Calculated properties

nickel germanide (Ni₅Ge) (Cmme) by r2SCAN => energy of formation -0.1 eV per atom
zirconium sulfide (Zr₂S₃) (P2₁/m) by r2SCAN => energy of formation -1.9 eV per atom
ThCr2Si2-type SrCo2Si2 (I4/mmm) by PBEsol => shear modulus 69 GPa, Young's modulus 166 GPa
Y-Hg-In compound YHgIn (P6₃mc) by r2SCAN => density 9.01 g/cm³, energy above competing phases -66 meV/atom, states at Fermi level 0.14 per eV per atom
beta-zinc molybdate by r2SCAN => net moment 0.0 μB per atom
MgCo₄(TeO₃)₄Br₂ (C2/c) by r2SCAN+U+rVV10 => bulk modulus 45 GPa
rock-salt calcium sulphide by r2SCAN => net moment 0.0 μB per atom
half-Heusler ZrIrAs (F4̄3m) by r2SCAN => net moment 0.0 μB per atom
yttrium iron germanide (YFe₄Ge₂) (P4₂/mnm), no spin by r2SCAN => calculated band gap 0.0 eV
wurtzite aluminum nitride by the RPA on formation and cohesion (on r2SCAN's orbitals) => formation energy by the RPA -1.61 eV per atom, cohesive energy by the RPA 5.61 eV per atom [lab value: formation enthalpy = -318.6 kJ/mol (hexagonal), cohesive energy = 5.76 eV per atom (heats of formation)]
Hf2NbFe8Al (P3m1) by r2SCAN => net moment 1.2 μB per atom
CdSiSb2 (I-42d) by HSE06+D3 => net moment 0.0 μB per atom
Fe-Cu-Al compound FeCuAl (P4/nmm), (102) surface by r2SCAN => surface energy 1.9 J/m²
cesium mercury telluride (Cs₂HgTe) (Fm3̄m) by r2SCAN+rVV10 => net moment 0.0 μB per atom
antiperovskite Li₃SeF by r2SCAN => volume 12 Å³ per atom
C₂H₆Se₂ (Fdd2) by r2SCAN+D4 => net moment 0.0 μB per atom
Hf-Pt-Al compound HfPtAl (P6̄2c) by r2SCAN => net moment 0.0 μB per atom
mullite-type Al₅O₆(BO₃) by r2SCAN => bulk modulus 174 GPa [lab value: bulk modulus = 148 GPa (ceramic, 99% dense)]
Ti-V compound TiV₅ (C2/m), (201) surface by PBEsol => work function 3.9 eV
Er-Re-Co compound Er₂Re₃Co (P6₃/mmc) by PBEsol+DMFT at 600 K with a fixed double counting (remark: 4f levels left out) => magnetic ions' share of the states at the poorer edge of the gap by DMFT, taken as 0 if there is no gap or a wide band sets it 0.00 %
NaCl-type lanthanum bismuthide by r2SCAN+rVV10 => shear modulus 31 GPa, Young's modulus 77.7 GPa
copper manganese oxide (CuMn₂O₅) (C2/c) by r2SCAN+U => bulk modulus 193 GPa
yttrium nickel aluminum selenide (Y₃NiAlSe₇) (P6₃) by r2SCAN+DMFT at 600 K, paramagnetic => largest instantaneous local moment along one axis by DMFT 1.86 μB, paramagnet's largest lasting local moment along one axis by DMFT 1.80 μB, gap of the paramagnet by DMFT 2.72 eV
Na2Te2O7 (Imma) by the RPA on the volume (on PBEsol's orbitals) => volume by the RPA 12.46 Å³ per atom
Mn-Co-Ga compound MnCo₃Ga₄ (P4/mmm) by r2SCAN => energy of formation -0.2 eV per atom
hafnium niobium indium carbide (HfNbInC) (P3̄m1) by r2SCAN => shear modulus 106 GPa, Young's modulus 258 GPa
KNiTiS3 (P21/m), (011) surface by r2SCAN => surface energy 0.4 J/m²
aluminum germanide (Al₆Ge₅) (R3̄c) by G0W0@r2SCAN (with r2SCAN's spin-orbit coupling added) => calculated least direct gap by G0W0 with spin-orbit coupling 1.11 eV, calculated excess of the least direct gap over the band gap by G0W0 with spin-orbit coupling 0.29 eV
calcium vanadium oxide (Ca₅VO₆) (C2/m) by HSE06 => lead of parallel spins over the best other order -51 meV per magnetic atom
Ga-Al-Bi compound GaAlBi₂ (I4̄2d) by r2SCAN+rVV10 => shear modulus 25 GPa, Young's modulus 64 GPa
barium yttrium iron oxide (Ba₄Y₂Fe₂O₁₁) (Pmc2₁) by HSE06 => calculated least direct gap 2.47 eV, density 5.68 g/cm³, energy above competing phases 29 meV/atom
In3GaO6 (R-3) by HSE06 => volume 12 Å³ per atom